First-principles data

Q: What does DFT-HSE06 give for Y$_{Hf}$-H$_{i}$ in m-HfO$_{2}$ (lowest-energy structure taken separately for each charge) (remark: the supercell may bias an open shell's anisotropy; not checked against measurements)?
A: The ΔE$_{f}$ (q = +1, E$_{F}$ = E$_{VBM}$) at a hydrostatic volume change ΔV/V$_{0}$ = -1.5% is 123 meV, the ΔE$_{f}$ (q = +1, E$_{F}$ = E$_{VBM}$) at a hydrostatic volume change ΔV/V$_{0}$ = +1.5% is -158 meV, the change in defect formation energy at -2% biaxial strain in the (001) plane for charge state +1, with the Fermi level at the VBM is 325 meV, the change in defect formation energy at +2% biaxial strain in the (001) plane for charge state +1, with the Fermi level at the VBM is -355 meV, the formation energy relative to the unstrained crystal at -1% strain under [100] uniaxial stress, charge +1, Fermi energy at the valence band edge is 34 meV and the formation energy relative to the unstrained crystal at +1% strain under [100] uniaxial stress, charge +1, Fermi energy at the valence band edge is -48 meV.

Task: estimate the DFT-HSE06 result for Be$_{Ga}$-F$_{i}$ in alpha-GaN (lowest-energy structure taken separately for each charge) (remark: not checked against measurements).
Answer: ΔE$_{f}$ (q = -1, E$_{F}$ = E$_{VBM}$) at a hydrostatic volume change ΔV/V$_{0}$ = -1.5% 83 meV, ΔE$_{f}$ (q = -1, E$_{F}$ = E$_{VBM}$) at a hydrostatic volume change ΔV/V$_{0}$ = +1.5% -85 meV, change in defect formation energy at -2% biaxial strain in the (001) plane for charge state -1, with the Fermi level at the VBM -292 meV, change in defect formation energy at -1% strain under uniaxial stress along [100] for charge state -1, most favorable orientation, Fermi level at the VBM -88 meV and change in defect formation energy at +1% strain under uniaxial stress along [100] for charge state -1, most favorable orientation, Fermi level at the VBM -9 meV

Task: estimate the DFT-HSE06 result for Si$_{As}$-Va$_{Ga}$ in zinc-blende GaAs (F$\bar{4}$3m) (lowest-energy structure taken separately for each charge).
Answer: ΔE$_{f}$ (q = -2, E$_{F}$ = E$_{VBM}$) at a hydrostatic volume change ΔV/V$_{0}$ = -1.5% -105 meV, ΔE$_{f}$ (q = -2, E$_{F}$ = E$_{VBM}$) at a hydrostatic volume change ΔV/V$_{0}$ = +1.5% 79 meV, formation energy relative to the unstrained crystal at +2% biaxial strain in the (001) plane, most stable orientation, defect charge -2, Fermi energy at the valence band edge -202 meV, change in defect formation energy at -1% strain under uniaxial stress along [110] for charge state -2, most favorable orientation, Fermi level at the VBM -206 meV and change in defect formation energy at +1% strain under uniaxial stress along [110] for charge state -2, most favorable orientation, Fermi level at the VBM -72 meV

Q: What does DFT-HSE06 give for Al$_{Si}$-Va$_{O}$ in Si$_{2}$N$_{2}$O (Cmc2$_{1}$) (lowest-energy structure taken separately for each charge) (remark: not checked against measurements)?
A: The ΔE$_{f}$ (q = +1, E$_{F}$ = E$_{VBM}$) at a hydrostatic volume change ΔV/V$_{0}$ = -1.5% is 107 meV, the ΔE$_{f}$ (q = +1, E$_{F}$ = E$_{VBM}$) at a hydrostatic volume change ΔV/V$_{0}$ = +1.5% is -134 meV, the change in defect formation energy at -2% biaxial strain in the (001) plane for charge state +1, with the Fermi level at the VBM is 33 meV, the change in defect formation energy at +2% biaxial strain in the (001) plane for charge state +1, with the Fermi level at the VBM is -318 meV, the formation energy relative to the unstrained crystal at -1% strain under [100] uniaxial stress, charge +1, Fermi energy at the valence band edge is -64 meV and the formation energy relative to the unstrained crystal at +1% strain under [100] uniaxial stress, charge +1, Fermi energy at the valence band edge is 41 meV.

Task: estimate the DFT-HSE06 result for Al$_{Zr}$-W$_{Hf}$ in ordered Hf$_{0.5}$Zr$_{0.5}$O$_{2}$ (Pc) (ordered alloy, ground-state structure in each charge state) (remark: the supercell may bias an open shell's anisotropy; not checked against measurements).
Answer: ΔE$_{f}$ (q = -1, E$_{F}$ = E$_{VBM}$) at a hydrostatic volume change ΔV/V$_{0}$ = -1.5% -105 meV, ΔE$_{f}$ (q = -1, E$_{F}$ = E$_{VBM}$) at a hydrostatic volume change ΔV/V$_{0}$ = +1.5% 92 meV, change in defect formation energy at -2% biaxial strain in the (001) plane for charge state -1, with the Fermi level at the VBM -274 meV, change in defect formation energy at +2% biaxial strain in the (001) plane for charge state -1, with the Fermi level at the VBM 111 meV, formation energy relative to the unstrained crystal at -1% strain under [100] uniaxial stress, charge -1, Fermi energy at the valence band edge -28 meV and formation energy relative to the unstrained crystal at +1% strain under [100] uniaxial stress, charge -1, Fermi energy at the valence band edge 7 meV

Q: What does DFT-HSE06 give for Zn on Ga's site next to interstitial Ga in β-Ga2O3 (C2/m) (in its lowest form at each charge) (remark: not checked against measurements)?
A: The ΔE$_{f}$ (q = +2, E$_{F}$ = E$_{VBM}$) at a hydrostatic volume change ΔV/V$_{0}$ = -1.5% is 264 meV, the ΔE$_{f}$ (q = +2, E$_{F}$ = E$_{VBM}$) at a hydrostatic volume change ΔV/V$_{0}$ = +1.5% is -256 meV, the change in defect formation energy at -2% biaxial strain in the (001) plane for charge state +2, with the Fermi level at the VBM is 308 meV, the change in defect formation energy at +2% biaxial strain in the (001) plane for charge state +2, with the Fermi level at the VBM is -223 meV, the formation energy relative to the unstrained crystal at -1% strain under [100] uniaxial stress, charge +2, Fermi energy at the valence band edge is 107 meV and the formation energy relative to the unstrained crystal at +1% strain under [100] uniaxial stress, charge +2, Fermi energy at the valence band edge is -109 meV.

Q: What does DFT-HSE06 give for Ge$_{Zn}$ in zinc-blende ZnTe (lowest-energy structure taken separately for each charge) (remark: not checked against measurements)?
A: The ΔE$_{f}$ (q = +2, E$_{F}$ = E$_{VBM}$) at a hydrostatic volume change ΔV/V$_{0}$ = -1.5% is 67 meV, the ΔE$_{f}$ (q = +2, E$_{F}$ = E$_{VBM}$) at a hydrostatic volume change ΔV/V$_{0}$ = +1.5% is -67 meV, the change in defect formation energy at -2% biaxial strain in the (001) plane for charge state +2, with the Fermi level at the VBM is 199 meV, the change in defect formation energy at +2% biaxial strain in the (001) plane for charge state +2, with the Fermi level at the VBM is 109 meV, the formation energy relative to the unstrained crystal at -1% strain under [110] uniaxial stress, charge +2, Fermi energy at the valence band edge is 116 meV and the formation energy relative to the unstrained crystal at +1% strain under [110] uniaxial stress, charge +2, Fermi energy at the valence band edge is 29 meV.

Task: estimate the DFT-HSE06 result for Ga$_{Si}$-Sc$_{Si}$ in 4H-SiC (lowest-energy structure taken separately for each charge) (remark: the pair may not be bound; not checked against measurements).
Answer: ΔE$_{f}$ (q = -2, E$_{F}$ = E$_{VBM}$) at a hydrostatic volume change ΔV/V$_{0}$ = -1.5% 323 meV, ΔE$_{f}$ (q = -2, E$_{F}$ = E$_{VBM}$) at a hydrostatic volume change ΔV/V$_{0}$ = +1.5% -318 meV, change in defect formation energy at -2% biaxial strain in the (001) plane for charge state -2, with the Fermi level at the VBM 716 meV, change in defect formation energy at +2% biaxial strain in the (001) plane for charge state -2, with the Fermi level at the VBM -1075 meV, change in defect formation energy at -1% strain under uniaxial stress along [100] for charge state -2, most favorable orientation, Fermi level at the VBM 34 meV and change in defect formation energy at +1% strain under uniaxial stress along [100] for charge state -2, most favorable orientation, Fermi level at the VBM -255 meV

Q: What does DFT-HSE06 give for B$_{Mg}$-Li$_{Mg}$ in MgO (Fm$\bar{3}$m) (lowest-energy structure taken separately for each charge) (remark: the supercell may bias an open shell's anisotropy; not checked against measurements)?
A: The ΔE$_{f}$ (q = +1, E$_{F}$ = E$_{VBM}$) at a hydrostatic volume change ΔV/V$_{0}$ = -1.5% is 23 meV, the ΔE$_{f}$ (q = +1, E$_{F}$ = E$_{VBM}$) at a hydrostatic volume change ΔV/V$_{0}$ = +1.5% is -34 meV, the formation energy relative to the unstrained crystal at -2% biaxial strain in the (001) plane, most stable orientation, defect charge +1, Fermi energy at the valence band edge is 39 meV, the formation energy relative to the unstrained crystal at +2% biaxial strain in the (001) plane, most stable orientation, defect charge +1, Fermi energy at the valence band edge is -80 meV, the change in defect formation energy at -1% strain under uniaxial stress along [110] for charge state +1, most favorable orientation, Fermi level at the VBM is 7 meV and the change in defect formation energy at +1% strain under uniaxial stress along [110] for charge state +1, most favorable orientation, Fermi level at the VBM is 0 meV.

Task: estimate the DFT-HSE06 result for C$_{O}$-K$_{i}$ in alpha-quartz SiO$_{2}$ (P3$_{2}$21) (lowest-energy structure taken separately for each charge) (remark: not checked against measurements).
Answer: ΔE$_{f}$ (q = -1, E$_{F}$ = E$_{VBM}$) at a hydrostatic volume change ΔV/V$_{0}$ = -1.5% 85 meV, ΔE$_{f}$ (q = -1, E$_{F}$ = E$_{VBM}$) at a hydrostatic volume change ΔV/V$_{0}$ = +1.5% -73 meV, change in defect formation energy at -2% biaxial strain in the (001) plane for charge state -1, with the Fermi level at the VBM 250 meV, change in defect formation energy at +2% biaxial strain in the (001) plane for charge state -1, with the Fermi level at the VBM -194 meV, change in defect formation energy at -1% strain under uniaxial stress along [100] for charge state -1, most favorable orientation, Fermi level at the VBM 25 meV and change in defect formation energy at +1% strain under uniaxial stress along [100] for charge state -1, most favorable orientation, Fermi level at the VBM -81 meV

Task: estimate the DFT-HSE06 result for Be$_{Al}$-C$_{N}$ in wurtzite AlN (P6$_{3}$mc) (lowest-energy structure taken separately for each charge) (remark: a doubtful electronic state; not checked against measurements).
Answer: change in defect formation energy at -1.5% volumetric strain under hydrostatic deformation, charge state 0 17 meV, change in defect formation energy at +1.5% volumetric strain under hydrostatic deformation, charge state 0 -23 meV, formation energy at -2% (001) biaxial strain relative to the unstrained crystal, q = 0 61 meV, formation energy at +2% (001) biaxial strain relative to the unstrained crystal, q = 0 -80 meV, strain-induced shift in formation energy for the lowest-energy defect orientation, uniaxial stress along [100], -1% strain, q = 0 2 meV and strain-induced shift in formation energy for the lowest-energy defect orientation, uniaxial stress along [100], +1% strain, q = 0 -22 meV

Task: estimate the DFT-HSE06 result for Zn$_{In}$-Va$_{O}$ in bixbyite In$_{2}$O$_{3}$ (lowest-energy structure taken separately for each charge) (remark: not checked against measurements).
Answer: ΔE$_{f}$ (q = +1, E$_{F}$ = E$_{VBM}$) at a hydrostatic volume change ΔV/V$_{0}$ = -1.5% -32 meV, ΔE$_{f}$ (q = +1, E$_{F}$ = E$_{VBM}$) at a hydrostatic volume change ΔV/V$_{0}$ = +1.5% 20 meV, formation energy relative to the unstrained crystal at -2% biaxial strain in the (001) plane, most stable orientation, defect charge +1, Fermi energy at the valence band edge -48 meV, formation energy relative to the unstrained crystal at +2% biaxial strain in the (001) plane, most stable orientation, defect charge +1, Fermi energy at the valence band edge 19 meV, change in defect formation energy at -1% strain under uniaxial stress along [110] for charge state +1, most favorable orientation, Fermi level at the VBM -38 meV and change in defect formation energy at +1% strain under uniaxial stress along [110] for charge state +1, most favorable orientation, Fermi level at the VBM -27 meV

Task: estimate the DFT-HSE06 result for Mg$_{C}$-Mg$_{C}$ in cubic diamond (C) (lowest-energy structure taken separately for each charge).
Answer: ΔE$_{f}$ (q = -2, E$_{F}$ = E$_{VBM}$) at a hydrostatic volume change ΔV/V$_{0}$ = -1.5% 790 meV, ΔE$_{f}$ (q = -2, E$_{F}$ = E$_{VBM}$) at a hydrostatic volume change ΔV/V$_{0}$ = +1.5% -779 meV, formation energy relative to the unstrained crystal at -2% biaxial strain in the (001) plane, most stable orientation, defect charge -2, Fermi energy at the valence band edge 1548 meV, formation energy relative to the unstrained crystal at +2% biaxial strain in the (001) plane, most stable orientation, defect charge -2, Fermi energy at the valence band edge -2349 meV, change in defect formation energy at -1% strain under uniaxial stress along [110] for charge state -2, most favorable orientation, Fermi level at the VBM 201 meV and change in defect formation energy at +1% strain under uniaxial stress along [110] for charge state -2, most favorable orientation, Fermi level at the VBM -730 meV

Q: What does DFT-HSE06 give for P on Si's site next to a vacancy of Hf in HfSiO4 (I41/amd) (in its lowest form at each charge) (remark: not checked against measurements)?
A: The ΔE$_{f}$ (q = -3, E$_{F}$ = E$_{VBM}$) at a hydrostatic volume change ΔV/V$_{0}$ = -1.5% is 164 meV, the ΔE$_{f}$ (q = -3, E$_{F}$ = E$_{VBM}$) at a hydrostatic volume change ΔV/V$_{0}$ = +1.5% is -211 meV, the change in defect formation energy at -2% biaxial strain in the (001) plane for charge state -3, with the Fermi level at the VBM is 154 meV, the change in defect formation energy at +2% biaxial strain in the (001) plane for charge state -3, with the Fermi level at the VBM is -447 meV, the change in defect formation energy at -1% strain under uniaxial stress along [100] for charge state -3, most favorable orientation, Fermi level at the VBM is 29 meV and the change in defect formation energy at +1% strain under uniaxial stress along [100] for charge state -3, most favorable orientation, Fermi level at the VBM is -117 meV.

Q: What does DFT-HSE06 give for Te$_{P}$-H$_{i}$ in zinc-blende GaP (lowest-energy structure taken separately for each charge) (remark: not checked against measurements)?
A: The change in defect formation energy at -1.5% volumetric strain under hydrostatic deformation, charge state 0 is 148 meV, the change in defect formation energy at +1.5% volumetric strain under hydrostatic deformation, charge state 0 is -144 meV, the formation energy at -2% (001) biaxial strain relative to the unstrained crystal, q = 0 is 228 meV, the formation energy at +2% (001) biaxial strain relative to the unstrained crystal, q = 0 is -217 meV, the formation energy change ΔE$_{form}$ of the defect in charge state 0 (uniaxial stress ∥ [110], -1% strain) is 53 meV and the formation energy change ΔE$_{form}$ of the defect in charge state 0 (uniaxial stress ∥ [110], +1% strain) is -56 meV.

Task: estimate the DFT-HSE06 result for As$_{Ge}$-N$_{Ge}$ in alpha-Ge (lowest-energy structure taken separately for each charge).
Answer: change in defect formation energy at -1.5% volumetric strain under hydrostatic deformation, charge state 0 -139 meV, change in defect formation energy at +1.5% volumetric strain under hydrostatic deformation, charge state 0 129 meV, strain-induced change in formation energy of the defect in charge state 0, most favourable orientation, (001) biaxial strain of -2% -273 meV, strain-induced change in formation energy of the defect in charge state 0, most favourable orientation, (001) biaxial strain of +2% 198 meV, strain-induced shift in formation energy for the lowest-energy defect orientation, uniaxial stress along [110], -1% strain, q = 0 -134 meV and strain-induced shift in formation energy for the lowest-energy defect orientation, uniaxial stress along [110], +1% strain, q = 0 -22 meV